{"compound": "bare (100) face of TiN", "system": "bis(ethylcyclopentadienyl)manganese adsorbed, 1.16 nm² of surface per supercell", "method": "r2SCAN+rVV10", "remark": "crowded by its periodic images; the adsorbed molecule has a nearly broken bond", "change in the cell's dipole moment on adsorption (positive if its positive end points outward) [e Å]": -0.22, "change in work function on adsorption [eV]": 0.32, "zero-point correction to the adsorption energy [eV]": 0.00, "harmonic entropy of adsorption (250 °C, 1 bar) [J/(mol K)]": -234}
{"compound": "amorphous HfO2 with 6.7 OH per nm²", "system": "octylphosphonic acid adsorbed, 2.39 nm² cell", "method": "r2SCAN+rVV10", "remark": "one patch of a glass that a learned potential made", "change in the cell's dipole moment on adsorption (positive if its positive end points outward) [e Å]": 0.01, "zero-point correction to the adsorption energy [eV]": 0.05, "harmonic entropy of adsorption (250 °C, 1 bar) [J/(mol K)]": -272}
{"compound": "bare (110) face of tungsten", "system": "H2 adsorbed on a full inhibitor layer of CF3COOH (bound by CF3COOH → C2OF3* + O* + ½ H2; 3.4 per nm²), 1.48 nm² of surface per supercell", "method": "r2SCAN+rVV10", "change in the cell's dipole moment on adsorption (positive if its positive end points outward) [e Å]": 0.07, "change in work function on adsorption [eV]": -0.09, "zero-point correction to the adsorption energy [eV]": 0.13, "harmonic entropy of adsorption (250 °C, 1 bar) [J/(mol K)]": -122}